First-principles data

| Formula | Case | Functional | Mean length of the stretching bonds [Å] |
|---|---|---|---|
| α-cristobalite SiO2(101) with 4.9 single silanols per nm² | band of the Si-O stretch of O bonded to Si and Zn (mixed with the Zn-O stretch of O bonded to Si and Zn; one mode per cell) at the reacting site before the step Zn-O-H* + HfCl4 → Zn-O-HfCl3* + HCl (earlier: ZnMe2 binds at O-H and loses Me as CH4, then H2O replaces the grafted group's Me with OH, releasing CH4), 1.6 nm² cell | rev-vdW-DF2 | 1.600 |